DFT results

GGA-PBEsol run on PbHF in F-43m finished: volume = 16.2 Å³/atom
LAK run on monoclinic LiGaSiO4 in C2/m (remark: doubtful: it includes the strain energy of another functional's geometry) finished: formation energy = -2.55 eV/atom
GGA-PBEsol run on monoclinic Ba3Sn2As4 in P2_1/c, +1.2% uniaxial deformation along [001] finished: electron effective mass = 0.54 m_e
WC run on PdAu4Cu3Sn4 in C2/m, +1.6% uniaxial strain along [010], other dimensions held finished: density of states within about 0.4 eV of the Fermi level = 0.359 states/eV per atom
GGA-PBEsol run on tetragonal PbS2 in I4/mcm finished: volume = 22.9 Å³/atom
MACE-MPA-0 (machine-learned potential) run on monoclinic Sr2ZrSnO6 in C2/m (remark: without LO-TO splitting) finished: highest zone-center phonon = 716 cm-1
PET-OMat-S+D3(BJ) (machine-learned potential) run on β-HgS in F-43m finished: shear modulus (Hill average) = 16.86 GPa, Young's modulus (Hill average) = 45.99 GPa, elastic constant C11 = 68.06 GPa, elastic constant C12 = 50.22 GPa, elastic constant C44 = 25.79 GPa, Poisson's ratio (Hill average) = 0.363 [experimental value: C11 = 81.3 GPa (cubic), C12 = 62.2 GPa (β, 300 K), C44 = 26.4 GPa (β, 300 K)]
WC run on trigonal EuAl2Si2 in P-3m1 finished: largest spin moment on one atom = 6.670 μB